Simulation summary

formula & space group & method & result \\
\hline
ZrH$_{2}$I$_{6}$ & C2/c, #15 & r²SCAN+rVV10 & number of 4d electrons per zirconium atom in filled states 2.7; number of 1s electrons per hydrogen atom in filled states 0.6; H 1s-band center vs. VBM (occupied states) -4.56 eV; number of 5p electrons per iodine atom in filled states 5.2; I 5p-band center vs. VBM (occupied states) -1.68 eV \\
Y$_{6}$Ge$_{2}$AsTe$_{3}$ & C2/m, #12 & r²SCAN+rVV10 & number of 4d electrons per yttrium atom in filled states 2.0; number of 4s electrons per germanium atom in filled states 1.4; mean energy of the filled germanium 4s states measured from the Fermi level -8.26 eV; number of 4p electrons per germanium atom in filled states 3.3; mean energy of the filled germanium 4p states measured from the Fermi level -1.80 eV; number of 4s electrons per arsenic atom in filled states 1.5 \\
Pd6ScO8 & Fm-3m & DFT-r2SCAN & number of 4d electrons per palladium atom in filled states 8.5; mean energy of the filled palladium 4d states measured from the Fermi level -2.13 eV; number of 3d electrons per scandium atom in filled states 1.1; mean energy of the filled scandium 3d states measured from the Fermi level -4.08 eV; number of 2p electrons per oxygen atom in filled states 4.9; mean energy of the filled oxygen 2p states measured from the Fermi level -4.24 eV \\
PtPO$_{5}$H & P-1, #2 & DFT-r2SCAN & number of 5d electrons per platinum atom in filled states 7.6; Pt 5d-band center vs. VBM (occupied states) -3.77 eV; number of 1s electrons per hydrogen atom in filled states 0.3; H 1s-band center vs. VBM (occupied states) -7.22 eV; number of 3p electrons per phosphorus atom in filled states 1.0; P 3p-band center vs. VBM (occupied states) -5.99 eV \\
AlNi$_{4}$U & F-43m, #216 & DFT-r2SCAN & number of 3p electrons per aluminum atom in filled states 2.1; mean energy of the filled aluminum 3p states measured from the Fermi level -3.47 eV \\
C$_{12}$H$_{12}$N$_{2}$O$_{2}$S$_{2}$ & P-1, #2 & r²SCAN+rVV10 & number of 2p electrons per nitrogen atom in filled states 3.5; N 2p-band center vs. VBM (occupied states) -4.51 eV; number of 3p electrons per sulfur atom in filled states 3.9; S 3p-band center vs. VBM (occupied states) -3.47 eV \\
Ba3Mg4In4 & Immm & DFT-r2SCAN & number of 5p electrons per barium atom in filled states 6.0; mean energy of the filled barium 5p states measured from the Fermi level -13.77 eV; number of 5s electrons per indium atom in filled states 1.6; mean energy of the filled indium 5s states measured from the Fermi level -5.20 eV; number of 5p electrons per indium atom in filled states 3.3; mean energy of the filled indium 5p states measured from the Fermi level -1.25 eV \\
RuPd$_{2}$Te$_{6}$ & Pnnm, #58 & r²SCAN+rVV10 & number of 5p electrons per tellurium atom in filled states 4.1; mean energy of the filled tellurium 5p states measured from the Fermi level -3.51 eV \\
LaSrB$_{12}$ & P4/mmm, #123 & DFT-r2SCAN & number of 5d electrons per lanthanum atom in filled states 1.6; mean energy of the filled lanthanum 5d states measured from the Fermi level -4.68 eV; number of 4f electrons per lanthanum atom in filled states 0.2; mean energy of the filled lanthanum 4f states measured from the Fermi level -3.01 eV; number of 2p electrons per boron atom in filled states 2.5; mean energy of the filled boron 2p states measured from the Fermi level -5.43 eV \\
NaNiC$_{2}$O$_{6}$ & R-3, #148 & r²SCAN+U & number of 3d electrons per nickel atom in filled states 8.1; mean energy of the filled nickel 3d states measured from the Fermi level -2.87 eV; number of 2p electrons per carbon atom in filled states 1.3; mean energy of the filled carbon 2p states measured from the Fermi level -6.39 eV; number of 2p electrons per oxygen atom in filled states 4.8; mean energy of the filled oxygen 2p states measured from the Fermi level -3.59 eV \\
CdNa$_{4}$TeO$_{6}$ & C2, #5 & DFT-r2SCAN & number of 4d electrons per cadmium atom in filled states 10; Cd 4d-band center vs. VBM (occupied states) -6.32 eV; number of 5s electrons per tellurium atom in filled states 0.7; Te 5s-band center vs. VBM (occupied states) -8.90 eV; number of 5p electrons per tellurium atom in filled states 1.3; Te 5p-band center vs. VBM (occupied states) -4.58 eV \\
Bi$_{3}$Ba$_{4}$O$_{10}$ & I4/mmm, #139 & DFT-r2SCAN & number of 2p electrons per oxygen atom in filled states 5.1; mean energy of the filled oxygen 2p states measured from the Fermi level -3.34 eV \\
AuCu$_{2}$AsSe$_{4}$ & I-42m, #121 & DFT-r2SCAN & number of 4p electrons per arsenic atom in filled states 2.8; number of 4p electrons per selenium atom in filled states 4.6; mean energy of the filled selenium 4p states measured from the Fermi level -3.92 eV \\
Cr$_{2}$Ba$_{3}$SbO$_{9}$ & Ama2, #40 & r²SCAN+U & number of 5p electrons per antimony atom in filled states 1.1; Sb 5p-band center vs. VBM (occupied states) -5.65 eV; number of 2p electrons per oxygen atom in filled states 5.1; O 2p-band center vs. VBM (occupied states) -2.89 eV \\
OsScCaO$_{6}$ & P-31c, #163 & DFT-r2SCAN & number of 3d electrons per scandium atom in filled states 1.2; mean energy of the filled scandium 3d states measured from the Fermi level -4.10 eV; number of 5d electrons per osmium atom in filled states 4.8; mean energy of the filled osmium 5d states measured from the Fermi level -6.49 eV; number of 2p electrons per oxygen atom in filled states 4.9; mean energy of the filled oxygen 2p states measured from the Fermi level -3.68 eV \\
OsRb$_{2}$I$_{2}$Br$_{4}$ & Fmmm, #69 & r²SCAN+rVV10 & number of 4p electrons per rubidium atom in filled states 6.0; Rb 4p-band center vs. VBM (occupied states) -10.58 eV; number of 5d electrons per osmium atom in filled states 6.3; Os 5d-band center vs. VBM (occupied states) -3.25 eV; number of 5p electrons per iodine atom in filled states 5.3; I 5p-band center vs. VBM (occupied states) -2.16 eV \\
Rh$_{2}$NbSc & P4/mmm, #123 & DFT-r2SCAN & number of 3d electrons per scandium atom in filled states 1.8; mean energy of the filled scandium 3d states measured from the Fermi level -2.75 eV; number of 4d electrons per niobium atom in filled states 4.1; mean energy of the filled niobium 4d states measured from the Fermi level -2.62 eV; number of 4d electrons per rhodium atom in filled states 8.3; mean energy of the filled rhodium 4d states measured from the Fermi level -3.08 eV \\
Cd$_{2}$Ba$_{2}$O$_{2}$SeS & P3m1, #156 & r²SCAN+rVV10 & number of 5p electrons per barium atom in filled states 5.9; Ba 5p-band center vs. VBM (occupied states) -10.82 eV; number of 4d electrons per cadmium atom in filled states 10; Cd 4d-band center vs. VBM (occupied states) -7.35 eV; number of 2p electrons per oxygen atom in filled states 5.4; O 2p-band center vs. VBM (occupied states) -1.09 eV \\
Pd$_{9}$MoV$_{2}$ & P4/mmm, #123 & DFT-r2SCAN & number of 3d electrons per vanadium atom in filled states 3.6; mean energy of the filled vanadium 3d states measured from the Fermi level -1.98 eV; number of 4d electrons per molybdenum atom in filled states 5.0; mean energy of the filled molybdenum 4d states measured from the Fermi level -2.90 eV; number of 4d electrons per palladium atom in filled states 9.3; mean energy of the filled palladium 4d states measured from the Fermi level -3.25 eV \\
PdCo$_{5}$Te$_{12}$ & C2/m, #12 & r²SCAN+rVV10 & number of 3d electrons per cobalt atom in filled states 8.0; mean energy of the filled cobalt 3d states measured from the Fermi level -1.62 eV; number of 4d electrons per palladium atom in filled states 9.1; mean energy of the filled palladium 4d states measured from the Fermi level -3.98 eV; number of 5s electrons per tellurium atom in filled states 1.9; mean energy of the filled tellurium 5s states measured from the Fermi level -11.50 eV \\
C26H38CuN4O8 & P1 & r²SCAN+rVV10 & number of 2p electrons per nitrogen atom in filled states 3.0; N 2p-band center vs. VBM (occupied states) -6.94 eV; number of 1s electrons per hydrogen atom in filled states 0.7; H 1s-band center vs. VBM (occupied states) -5.51 eV; number of 3d electrons per copper atom in filled states 9.3; Cu 3d-band center vs. VBM (occupied states) -2.05 eV \\
Al$_{2}$Pt$_{2}$CoMnTi$_{2}$ & P-4m2, #115 & DFT-r2SCAN & number of 3d electrons per titanium atom in filled states 2.9; mean energy of the filled titanium 3d states measured from the Fermi level -2.95 eV; number of 3d electrons per manganese atom in filled states 6.1; mean energy of the filled manganese 3d states measured from the Fermi level -1.62 eV; number of 3d electrons per cobalt atom in filled states 7.8; mean energy of the filled cobalt 3d states measured from the Fermi level -2.64 eV \\
cubic TiCaO$_{3}$ & - & DFT-r2SCAN & number of 3d electrons per titanium atom in filled states 2.0; Ti 3d-band center vs. VBM (occupied states) -3.67 eV; number of 2p electrons per oxygen atom in filled states 5.1; O 2p-band center vs. VBM (occupied states) -2.49 eV \\
V$_{4}$La$_{3}$SrO$_{16}$ & P-4m2, #115 & DFT-r2SCAN & number of 2p electrons per oxygen atom in filled states 4.7; mean energy of the filled oxygen 2p states measured from the Fermi level -1.71 eV \\